Q: What does LDA give for bcc Ta?
A: The electronic density of states near the Fermi level (within about 0.4 eV) is 1.215 states/eV per atom, the VRH shear modulus G is 69.72 GPa, the E_Hill is 190.0 GPa, the elastic stiffness constant C11 is 317.6 GPa, the elastic stiffness constant C12 is 187.3 GPa and the elastic stiffness constant C44 is 72.98 GPa.
As measured, Ta (Im-3m) has a shear modulus of 69 GPa (bcc (A2)), a Young's modulus of 185 GPa (bcc, 293 K), a C11 of 266.3 GPa (0 K, adiabatic), a C12 of 161 GPa (single crystal, 300 K) and a C44 of 82.5 GPa (bcc, 298 K).